BiSbS3, sheet, +0.8% biaxial strain in its plane | PBE | ionization potential 6.26 eV
ordered Ge₀.₅Sn₀.₅Se₂, 2D form | revPBE | ionization potential 5.63 eV
ordered Al₀.₆₂₅Ga₀.₃₇₅Te₀.₅Se₀.₅, 2D form, +0.8% equibiaxial in-plane strain | HSE06@PBE (remark: doubtful) | ionization potential 5.58 eV
PbO, sheet, +2.4% uniaxial strain in its plane, at right angles to a shortest lattice vector, other dimensions held | r2SCAN | ionization potential 4.99 eV